| Compound | Space group | Case | Theory | Remark | Result |
|---|---|---|---|---|---|
| one carbon atom incorporated substitutionally on the tantalum sublattice 0.6 Å beneath the epsilon-TaN(10-11) surface terminated by nitrogen | - | carbon relaxes away from the ideal site | BEEF-vdW on rescaled rev-vdW-DF2 geometries | the same calculation in rev-vdW-DF2 missed its lab check on pure metals | substitution energy (C taken from gaseous CH4 minus 2 H2, Ta returned to solid Ta) 3.46 eV |
| H substituting for one Ni atom at a depth of 1.7 Å in Ni/Si-terminated NiSi(111) | - | axes b < a < c, H sits at the side of the vacancy, whose formation is included | rev-vdW-DF2 | - | height of H above the clean surface's top atoms -0.88 Å; displacement of H from the lattice site 1.42 Å; distance from H to the nearest Ni 1.61 Å; distance from H to the nearest Si 1.76 Å; Bader charge of H -0.41 e; largest displacement of a host atom 0.29 Å |
| gas-phase reaction Mo(tBu)F5 → MoF5 + tBu | - | - | PBE0-D3(BJ) | - | Mo-C distance to the leaving ligand in the reactant 2.198 Å; total Wiberg-Mayer bond order to the leaving ligand 0.76; relaxed force constant of the bond that breaks 159 N/m; Bader charge on the leaving ligand in the reactant 0.07 e; electronic dissociation energy to unrelaxed fragments 212 kJ/mol |
| hydroxylated α-cristobalite SiO₂(101) with 4.9 single silanols per nm² | - | reaction O-Mg(C5H5)* + NH3 → O-Mg(NH2)* + CpH (co-reactant's ligand exchange; following O-H* + MgCp2 → O-Mg(C5H5)* + CpH; the grafted Mg is bonded to one O and one OH of the surface), surface cell area 1.63 nm² | r2SCAN+rVV10 | not checked against measurements; other bonds change too | reaction energy (from the separated reactants to the separated products) -0.59 eV; reaction energy (from the separated reactants to the adsorbed products, before desorption) -1.19 eV; desorption energy of the gaseous product 0.61 eV |
| InGaZnO₄ (amorphous, quench rate = 270 K/ps) | - | O atom (bonded to 1 In, 1 Ga and 2 Zn; 3.61 Å from the defect) at an O vacancy holding one H (charge -1; as H on metal; the missing O was bonded to 1 In, 1 Ga and 2 Zn; nearest metals Ga at 1.9 Å, Zn at 2.4 Å, Zn at 2.5 Å, In at 2.9 Å and Ga at 3.4 Å) | r2SCAN | not checked against measurements; a learned potential made the glass; it may ionize in a larger cell; metals trap two of the electrons, and in HSE06 such forms are almost never as stable as charge +1; without the cell's charged background, about 0.2 eV higher per unit of positive charge; with the core hole its sign may differ | initial-state O 1s binding-energy shift (relative to its element's mean in the defect-free film) 0.35 eV; initial-state O 1s binding-energy shift (relative to the same atom without the defect) 0.08 eV |
| titanium monoaluminide | P4/mmm, #123 | isolated [001] nanowire with a diameter of 0.45 nm, made, indices of the four-atom cell, 4 atoms per repeat, as Al2Ti2, 300 K, current along the wire | r2SCAN | not checked against measurements; magnetic here, unlike the bulk, perhaps spuriously | ballistic conductance (Fermi level shifted by -0.2 eV) 2.44 G₀; ballistic conductance (Fermi level shifted by -0.1 eV) 1.59 G₀; ballistic conductance (Fermi level shifted by +0.1 eV) 1.50 G₀; ballistic conductance (Fermi level shifted by +0.2 eV) 1.41 G₀ |
| baddeleyite (zirconium(IV) oxide) | - | substitutional Ru on the Zr site (RuZr), net magnetization 1 μB (q = -1), 0 μB (q = -2) | HSE06 | such energies were too low in their lab check | vertical emission energy if radiative (electron capture at charge -1) 0.43 eV; vertical photoionization energy (electron release from charge -2) 2.23 eV |
| shorted metal-ferroelectric-metal structure of Pca2_1 Hf₀.₅Zr₀.₅O₂(001) with B-terminated ZrB₂(0001) as top and bottom electrodes | - | 8 cation planes thick, ordered alloy, AlB2-type ZrB2 strained to fit the film, abrupt single-domain model, polarization counted from cubic fluorite, at the interface that the polarization points away from | r2SCAN+rVV10 | not checked against measurements | distance from the film's outermost cations to the electrode's first plane 2.44 Å; buckling of the electrode's first plane 0.43 Å; Bader charge of the nearer half of the electrode 5.06 e/nm²; mean Bader charge of the film's outermost O -1.57 e; greatest height of the film's O beyond its outermost cations 1.37 Å |
| monoclinic hafnium(IV) oxide | P2₁/c, #14 | substitutional As on the Hf site (AsHf), net magnetization 0 μB (q = -3), 1 μB (q = -4) | DD-r2SCAN | one charge is never the lowest (negative U); the same atoms are lower as another defect; a lower electronic state was found; it has rearranged away from the named sites; such values missed their lab check | relaxation energy (charge -3, from the geometry of charge -4) 3.01 eV |
| NiAl(100) slab with one P atom substituted at the Ni site 1.4 Å below its Al-terminated surface | - | - | BEEF-vdW on rescaled rev-vdW-DF2 geometries | the same calculation in rev-vdW-DF2 missed its lab check on pure metals; metastable, as the impurity lies over 1 eV lower away from the site | segregation energy (from the like site 4.3 Å deep, negative if this site is favored) -0.53 eV |
| trisilicon tetranitride | - | primary knock-on silicon atom, β-Si₃N₄ prototype, PKA CN = 4 (N), N = 182 atoms, T = 0 K, v_0 at ≈3° to [-1010] and 55° to a PKA→neighbor bond, impact parameter b = 0.9 Å for N 3.2 Å downrange | r2SCAN molecular dynamics | - | farthest excursion of the struck atom (after a recoil of 11.9 eV) 1.16 Å; farthest excursion of the struck atom (after a recoil of 14.3 eV) 1.36 Å; farthest excursion of the struck atom (after a recoil of 17.2 eV) 1.54 Å; farthest excursion of the struck atom (after a recoil of 20.6 eV) 1.71 Å; farthest excursion of the struck atom (after a recoil of 24.8 eV) 1.87 Å; farthest excursion of the struck atom (after a recoil of 29.7 eV) 2.04 Å |
| acac adsorbed on Al-terminated RuAl(100) | - | acac: acetylacetonate | optB88-vdW//rev-vdW-DF2 | the same calculation in rev-vdW-DF2 missed its lab check | formation energy (against CH4(g), H2O(g) and H2(g)) 2.51 eV |
| dissociation of adsorbed Ti(NH₂)Cl₂ into adsorbed Ti(NH)Cl₂ and H on the N/Ti-terminated TiN(100) surface | - | - | rev-vdW-DF2 | - | N-H distance in the transition state (breaking bond) 1.40 Å; magnitude of the transition state's imaginary frequency (rigid slab) 1245 cm-1; net Bader charge on the adsorbate in the transition state -0.22 e; zero-point correction to the forward barrier -0.16 eV |
| Si(111) with a full monolayer of H, one bound to each top Si atom | - | C atom (in C3H9Si; bonded to 3 H and Si; one of 3 alike) of the adsorbed product of the step Si-H* + SiMe3(NMe2) → Si-SiMe3* + HNMe2, surface coverage 0.87 nm⁻² | PBEsol ΔSCF on r2SCAN+rVV10 geometries | not checked against measurements; the product may have lower forms | core-level C 1s binding-energy shift (relative to C bonded to 3 H and Si in gaseous SiMe3(NMe2)) -1.01 eV |
| Ru | P63/mmc | free-standing 1.71 nm thick (0001) film, 8 atomic layers, with 7.9 N atoms/nm² adsorbed in an ordered layer on the top face, 300 K, current along [1-100] | PBEsol on rescaled r2SCAN geometries | not checked against measurements | ballistic conductance per width (Fermi level shifted by -0.2 eV) 28.3 G₀/nm; ballistic conductance per width (Fermi level shifted by -0.1 eV) 28.6 G₀/nm; ballistic conductance per width (Fermi level shifted by +0.1 eV) 29.4 G₀/nm; ballistic conductance per width (Fermi level shifted by +0.2 eV) 30.8 G₀/nm |
| Σ37 (750)[001] symmetric tilt grain boundary in fcc Rh | - | - | PBEsol | not checked against measurements | work of separation 4.36 J/m² |
| 4H-SiC | P63mc | F on C's site next to P on C's site, 4H polytype, charge 0, on the C site with 4 Si at 1.89 Å, atom: P with 4 Si at 2.15 to 2.27 Å, part of the defect | r2SCAN ΔSCF | such values missed their lab check, which had only other elements | core-level P 2p binding-energy shift (relative to P on Si's site at charge +1) -3.75 eV; initial-state part of the P 2p shift (relative to P on Si's site at charge +1) -3.50 eV; final-state (screening) part of the P 2p shift (relative to P on Si's site at charge +1) -0.25 eV |
| c-boron nitride | - | substitutional Ni on the B site (NiB), ground-state configuration in each charge state | r2SCAN | not checked against measurements | relaxation volume (charge 0) 8.6 Å³; slope of the formation energy with tensile biaxial strain in the (001) plane (charge 0) -329 meV/%; slope of the formation energy with tensile strain under uniaxial stress along [110] (charge 0) -166 meV/% |
| H-elimination step cyclo[CH₂CH₂CH₂CH₂CH₂CH₂CHCH]* → cyclo[CH₂CH₂CH₂CHCH₂CH₂CHCH]* + H* on an Cu(111) slab | - | - | optB88-vdW//rev-vdW-DF2 | not checked against measurements | reaction energy (each species adsorbed separately) 1.16 eV |
| non-polar orthorhombic (Pbcn) HfO2 with Zr on 25% of the cation sites, with the dopants filling adjacent cation planes in turn, normal to the polar phase's c axis | - | unstrained Hf₂₄Zr₈O₆₄ supercell | LDA | not checked against measurements | energy relative to the polar Pca21 phase 133.7 meV per formula unit |
| organosilicate glass (SiCOH) with one methyl group to three Si (modelled as Si30C10O55H30) | - | one HCl molecule, at one cell's lowest site, centred 2.72 Å from the nearest atom of the undisturbed glass, closest contact H to O 1.79 Å | rev-vdW-DF2 on r2SCAN+rVV10 geometries | not checked against measurements; the glass is a bond-switching model | solution energy (from the free gas, negative if bound) -0.42 eV |
| tetragonal germanium(IV) oxide | - | substitutional Ga on the Ge site (GaGe), q = -1, defect density 1×10²⁰ cm⁻³, without phonon-carrier scattering, orientational average | PBEsol (partly with r2SCAN force constants) + T-matrix and Boltzmann transport | the same calculation in r2SCAN missed its lab check on dopants that give free carriers; the defect's scattering is probably a little low | lattice thermal conductivity at 200 K 74.3 W/(m K); lattice thermal conductivity at 400 K 30.4 W/(m K); lattice thermal conductivity at 600 K 19.2 W/(m K) |
| amorphous mixed oxide of indium, gallium and zinc in the atomic proportions 1:2:1 | - | In atom (neighbours O at 2.06, 2.12, 2.18, 2.31 and 2.63 Å; H at 1.76 Å; nearest metal Ga at 3.12 Å; 1.76 Å from the defect) at an O vacancy holding two H (charge +2; as one H on metal and a hydroxyl; the missing O was bonded to 2 In, 1 Ga and 1 Zn; nearest metals Zn at 2.0 Å, Ga at 2.1 Å, In at 2.5 Å, In at 2.9 Å and Ga at 3.2 Å) | r2SCAN | not checked against measurements; a learned potential made the glass; without the cell's charged background, about 0.2 eV higher per unit of positive charge; with the core hole its sign may differ | initial-state In 1s binding-energy shift (relative to its element's mean in the defect-free film) 0.20 eV; initial-state In 1s binding-energy shift (relative to the same atom without the defect) 0.28 eV |
| zinc monoxide | - | substitutional C on the O site (CO), charge +1, spin 3/2, about C3v symmetry, nucleus: Zn with 3 O at 1.93 to 1.94 Å and 1 C at 2.14 Å, 2.14 Å from the atom with the most spin, mean of 3 alike | DD-PBE0 on HSE06 geometries | this charge is never the stable one; the isotropic part lacks core polarization | isotropic ⁶⁷Zn hyperfine coupling a -0.47 MHz; axial ⁶⁷Zn hyperfine coupling b (A∥ = a + 2b) 4.36 MHz |